DFT-HSE06 predicts that the Zn(Si)–As(Si) center in Si-I (charge 0, spin 1/2, about Cs symmetry, nucleus: Si with 4 Si at 2.36 to 2.37 Å, 3.83 Å from the atom with the most spin, mean of 2 alike) (remark: the isotropic part lacks core polarization) has a ²⁹Si HFC Axx (principal value of smallest magnitude) of -7.23 MHz, a ²⁹Si A-tensor principal component of second-largest magnitude of -7.82 MHz and a largest-magnitude principal value of the ²⁹Si hyperfine tensor of -21.3 MHz.

DFT-HSE06 gives a vacancy of C next to interstitial H in 3C-SiC (F-43m) (3C polytype, charge 0, spin 1/2, about C2v symmetry, nucleus: Si with 1 H at 1.63 Å and 3 C at 1.87 to 1.89 Å, with the most spin, mean of 2 alike) (remark: the isotropic part lacks core polarization) a ²⁹Si HFC Axx (principal value of smallest magnitude) of -240 MHz, a ²⁹Si A-tensor principal component of second-largest magnitude of -242 MHz and a largest-magnitude principal value of the ²⁹Si hyperfine tensor of -348 MHz.

DFT-HSE06 gives C(i) in β-N4Si3 (charge +1, spin 1/2, about C1 symmetry, nucleus: Si with 4 N at 1.70 to 1.74 Å, 2.42 Å from the atom with the most spin) (remark: the isotropic part lacks core polarization) a ²⁹Si HFC Axx (principal value of smallest magnitude) of -59.0 MHz, a ²⁹Si A-tensor principal component of second-largest magnitude of -59.2 MHz and a largest-magnitude principal value of the ²⁹Si hyperfine tensor of -70.0 MHz.